DFT-HSE06 gives La on Zr's site next to N on O's site in monoclinic ZrO2 (P21/c) (charge +1, spin 1/2, on the O site with 3 Zr at a mean 2.09 Å, about C1 symmetry, nucleus: Zr with 7 O at 2.06 to 2.33 Å, 3.22 Å from the atom with the most spin) (remark: the isotropic part is numerically unsure by about 3 MHz; the isotropic part lacks core polarization) a ⁹¹Zr isotropic hyperfine coupling constant of -12.9 MHz.